First-principles data

When a neutral Zn vacancy in ZnBe3O4 (space group I-42m) (Zn-rich) is calculated with r2SCAN meta-GGA, the E<sub>f</sub> is 5.99 eV.
When a neutral Ge vacancy in Ge2SeS (space group P21/m) (site 2e at 0.36 0.25 0.88, Ge-rich) is calculated with r2SCAN+rVV10, the E<sub>f</sub> is 1.30 eV.
We ran r2SCAN meta-GGA on a neutral missing fluorine atom in scheelite-type LiBiF<sub>4</sub> (F-rich) and found that its E<sub>f</sub> is 5.20 eV.
We ran r2SCAN meta-GGA on a neutral Ga vacancy in Zr3Ti2Ga3 (space group P63/mcm) (Ga-rich) and found that its E<sub>f</sub> is 3.28 eV.
We ran r2SCAN meta-GGA on a neutral Al vacancy in YScZnAl (space group F-43m) (Al-rich) and found that its E<sub>f</sub> is 1.85 eV.
When a neutral missing nickel atom in CuAu-type NiPt (Ni-rich) is calculated with r2SCAN meta-GGA, the E<sub>f</sub> is 1.06 eV.
We ran r2SCAN+rVV10 on a neutral missing zinc atom in Zn(N<sub>3</sub>)<sub>2</sub> (space group P2<sub>1</sub>/c) (Zn-rich) and found that its E<sub>f</sub> is -0.79 eV.
When a neutral Sc vacancy in ScOBr (space group Pmmn) (Sc-rich) is calculated with r2SCAN+rVV10, the E<sub>f</sub> is 11.44 eV.